{"compound": "intermetallic TiAl2", "system": "(010) thin film, ≈12 Å thick, Al → Co substitution at the outermost Al sites", "method": "DFT-PBEsol", "avg. NN distance rNN [Å]": 2.613, "thickness t measured between outermost atomic centres [Å]": 9.954, "minimum distance d_min from a substitution site to any atom in the rest of the slab [Å]": 2.470}
{"compound": "potassium nickel selenide (KNi2Se2)", "space_group": "I4/mmm", "system": "(100)-oriented surface, film thickness 5.8 Å", "method": "DFT-r2SCAN", "E_vac − EF [eV]": 3.82}
{"compound": "HfSn2S5Se", "space_group": "Cm", "method": "DFT (LDA)", "remark": "doubtful: the gap is so narrow that the bands may be inverted", "hole effective mass (harmonic mean over directions) [m₀]": 0.389}
{"compound": "molybdenum vanadium sulfide (MoVS4)", "space_group": "P-6m2", "system": "neutral vacant vanadium site, supercell of 24 atoms", "method": "r2SCAN+D3(BJ)", "D(E) averaged from about 0.4 eV below to about 0.4 eV above EF [states/eV per atom]": 0.264}
{"compound": "magnesium cadmium zinc oxide (MgCdZn2O4)", "space_group": "I4/mmm", "method": "DFT-PBE", "V/N [Å^3/atom]": 11.0}
{"compound": "intermetallic Nb2W2Mo(100) slab", "space_group": "C2/m", "system": "film thickness 19.4 Å", "method": "DFT (LDA)", "surface energy per unit area [J m-2]": 3.12}
{"compound": "intermetallic CoCu", "space_group": "C2/m", "method": "DFT-PBE", "total magnetic moment per atom [Bohr magnetons per atom]": 0.79}
{"compound": "magnesium zinc oxide (Mg3ZnO4)", "space_group": "P4/mmm", "system": "(110)-oriented surface, film thickness 10.6 Å", "method": "MACE-MPA-0 (machine-learned potential)", "surface energy per unit area [J m-2]": 0.68}
{"compound": "BaCdSbF(100) slab", "space_group": "P4/nmm", "system": "film thickness 7.0 Å", "method": "HSE06@PBE", "calculated VBM–CBM gap [eV]": 0.93}
{"compound": "intermetallic WNi(110) slab", "space_group": "P4/mmm", "system": "film thickness 9.4 Å", "method": "DFT-PBEsol", "E_vac − EF [eV]": 4.48}
{"compound": "GeSnSSe", "space_group": "R3m", "method": "HSE06@PBE", "calculated VBM–CBM gap [eV]": 0.49}
{"compound": "Au3AsS3", "space_group": "R3c", "method": "PET-MAD-S 1.6 (machine-learned potential)", "G_VRH [GPa]": 9.82, "Young's modulus E in the Hill approximation [GPa]": 26.46, "stiffness matrix element C11 [GPa]": 40.20, "stiffness matrix element C12 [GPa]": 18.24, "stiffness matrix element C13 [GPa]": 26.32, "stiffness matrix element C33 [GPa]": 38.64}
{"compound": "zirconium platinum silicide (ZrPtSi2)", "space_group": "Pmn2_1", "system": "(100)-oriented surface, film thickness 6.1 Å", "method": "rev-vdW-DF2", "D(E) averaged from about 0.2 eV below to about 0.2 eV above EF [states/eV per atom]": 0.499}
{"compound": "GeSi3O8", "space_group": "Pmmm", "method": "DFT-PBE", "ΔHf [eV per atom]": -2.34}
{"compound": "Zr2BC(10-10) slab", "space_group": "R-3m", "system": "film thickness 5.8 Å", "method": "DFT-PBE", "E_vac − EF [eV]": 3.74}
{"compound": "B2 ScAl", "space_group": "Pm-3m", "method": "SCAN", "D(E) averaged from about 0.4 eV below to about 0.4 eV above EF [states/eV per atom]": 0.448}
{"compound": "InP", "space_group": "P4/nmm", "system": "sheet, 4 layers", "measured": "InP (zincblende, F-43m): work function 4.65 eV", "method": "DFT (LDA)", "E_vac − EF [eV]": 5.95}
{"compound": "WMo3Se8", "space_group": "Pmm2", "system": "neutral Se vacancy (site 1 of 4), 24-atom cell, from the pure elements", "method": "PBE+D3(BJ)", "energy of formation [eV]": 3.17}
{"compound": "La4BiSb3", "space_group": "Pm-3m", "system": "neutral Bi-on-Sb antisite, 32-atom cell", "method": "DFT-r2SCAN", "mean radial displacement of the defect's first coordination shell (positive outward) [Å]": 0.024, "largest displacement magnitude among host-lattice atoms [Å]": 0.024}
{"compound": "platinum palladium nickel silicide (PtPdNi2Si2)", "space_group": "P3m1", "system": "(11-20)-oriented surface, film thickness 3.9 Å", "method": "DFT-r2SCAN", "calculated VBM–CBM gap [eV]": 0.00}
{"compound": "Cu2In2HfSnO8", "space_group": "Imm2", "method": "DFT-r2SCAN", "ΔHf [eV per atom]": -1.76}
{"compound": "Mg2SSe", "space_group": "P-4m2", "method": "DFT-PBEsol", "calculated VBM–CBM gap [eV]": 2.71}
{"compound": "In2GaAs2Sc3N8", "space_group": "Pm", "method": "DFT-PBEsol", "V/N [Å^3/atom]": 14.0}
{"compound": "luzonite-type InGa3As4", "measured": "In0.25Ga0.75As (alloy, F-43m): band gap 1.18 eV (film, strained on GaAs, optical measurement)", "method": "DFT-HSE06", "calculated VBM–CBM gap [eV]": 0.69}